Computed values

At the Boltzmann equation in r2SCAN+rVV10 level, Ge2SeS (Pmc21, no. 26) shows an off-diagonal fraction κOD/κL at 300 K (BTE, r2SCAN) of 3.00 %, a lattice thermal conductivity anisotropy ratio κ_max/κ_min at 300 K (BTE, r2SCAN) of 6.00, a lattice thermal conductivity along the least conductive direction at 300 K (BTE, r2SCAN) of 1.59 W/(m K), an average relative linewidth ⟨Γ/ω⟩ at 300 K from the r2SCAN phonon Boltzmann equation of 1.20 % and an average lattice thermal conductivity at 300 K from the Boltzmann transport equation with r2SCAN of 4.83 W/(m K).
At the DFT (r2SCAN) level, Nd5ThSb6 (C2/m, no. 12) shows a phonon-limited electrical resistivity at 300 K in the lowest-resistivity direction of 23.73 uOhm cm.
At the r2SCAN+rVV10 level, MnIrO4 (Cmmm, no. 65) shows a maximum local moment m_max of 2.68 μ_B, a saturation magnetization of 0.41 T, a magnitude of the spin polarization at the Fermi level of 65 % and an energy gain of the FM state over the most stable alternative spin configuration of 10 meV per magnetic atom.
According to DFT (r2SCAN), the (100) surface of La2MgGeO6 (P21/c) has a surface energy per unit area of 1.38 J m-2.